Simulation summary

crystal, space group, case, functional, remark, result
V2CoNi2Si4, I4mm, "(100) surface, 3.8 Å film", DFT (PBEsol), -, density of states within about 0.2 eV of the Fermi level 0.758 states/eV per atom
Rh3Cu, P-6m2, "neutral Rh-on-Cu antisite, 36-atom cell", DFT (PBEsol), -, density of states within about 0.4 eV of the Fermi level 1.465 states/eV per atom
Pd2AgSe4, I41/amd, "substitutional In impurity at the Ag site, 1 in 4", DFT (PBEsol), -, lattice constant a 7.589 Å; lattice constant c 10.64 Å; mean distance from the doped site to its 4 nearest neighbours 2.641 Å; change in volume per atom 1.640 %
In2Sn2BiSb, P-4m2, -, DFT-LDA, doubtful, density of states within about 0.4 eV of the Fermi level 0.312 states/eV per atom
Y4Ir7Ge6, Im-3m, -, DFT (PBEsol), -, density of states within about 0.4 eV of the Fermi level 0.386 states/eV per atom; shear modulus (Hill average) 106.6 GPa; Young's modulus (Hill average) 265.9 GPa; elastic constant C11 303.4 GPa; elastic constant C12 111.4 GPa; elastic constant C44 114.3 GPa
RuPtNi2Al2, -, "(110) film, about 8 Å thick", DFT (PBEsol), -, work function 4.93 eV
ZnSe, R3m, "neutral missing Se atom (site 2 of 4), 32-atom cell, Se-rich", DFT (PBEsol), -, formation energy 3.58 eV
Pt2AuZn3, P4/mmm, "(110) surface, 8.0 Å film", r²SCAN+SOC, -, calculated band gap 0.00 eV